Simulation summary

* Mo (molybdenum) (Im-3m, no. 229), random distribution of Sn on the Mo sublattice, concentration of 12.0 per 100 host sites, no thermal vibrations, isotropic average: PBEsol + Kubo-Greenwood residual (zero-temperature) resistivity 98.7 μΩ-cm, residual resistivity per unit defect concentration 8.2 μΩ cm per % of sites
* Al3Zr4 (P6/mmm, no. 191), atomic site-swapping disorder, long-range order parameter S = 0.75, with 1 fully ordered and 0 fully disordered, static lattice, directionally averaged: r²SCAN + Kubo-Greenwood on PBEsol geometries (remark: not checked against measurements) residual (zero-temperature) resistivity 160 μΩ-cm
* Al (Fm-3m), randomly placed Ar atoms on Al sites, 5.8 per 100 lattice sites, atoms at rest, averaged over directions: r²SCAN + Kubo-Greenwood on PBEsol geometries (remark: the lattice partly rebuilt itself on relaxing; a cell changed shape, which a film might not allow) residual (zero-temperature) resistivity 35.9 μΩ-cm, residual resistivity per unit defect concentration 6.2 μΩ cm per % of sites
* NiSi2 (nickel disilicide) (Fm-3m, no. 225), random distribution of W on the Ni sublattice, Ni-site fraction 9%, overall site fraction 2.9/100, no phonons, direction-averaged: r²SCAN + Kubo-Greenwood on PBEsol geometries residual (zero-temperature) resistivity 70.7 μΩ-cm, residual resistivity per unit defect concentration 24 μΩ cm per % of sites
* Ru (ruthenium) (P63/mmc, no. 194), random distribution of Sb on the Ru sublattice, concentration of 12.0 per 100 host sites, no thermal vibrations, isotropic average: PBEsol + Kubo-Greenwood residual (zero-temperature) resistivity 92.1 μΩ-cm, residual resistivity per unit defect concentration 7.7 μΩ cm per % of sites
* CuAl2 (copper dialuminide) (I4/mcm, no. 140), random distribution of interstitial fluorine, concentration of 2.9 per 100 host sites, no thermal vibrations, isotropic average: r²SCAN + Kubo-Greenwood on PBEsol geometries (remark: not checked against measurements; over 15% unsure, as the sampled cells differ) residual (zero-temperature) resistivity 12.5 μΩ-cm, residual resistivity per unit defect concentration 4.4 μΩ cm per % of sites
* Rh (rhodium) (Fm-3m, no. 225), random distribution of Ta on the Rh sublattice, concentration of 5.8 per 100 host sites, no thermal vibrations, isotropic average: r²SCAN + Kubo-Greenwood on PBEsol geometries residual (zero-temperature) resistivity 15.9 μΩ-cm, residual resistivity per unit defect concentration 2.8 μΩ cm per % of sites